Q: What does PET-MAD-S 1.6 (machine-learned potential) give for Pd6Ba2SiAs (#166) (remark: without LO-TO splitting)?
A: The maximum zone-center phonon frequency (no LO-TO splitting) is 407 cm^-1.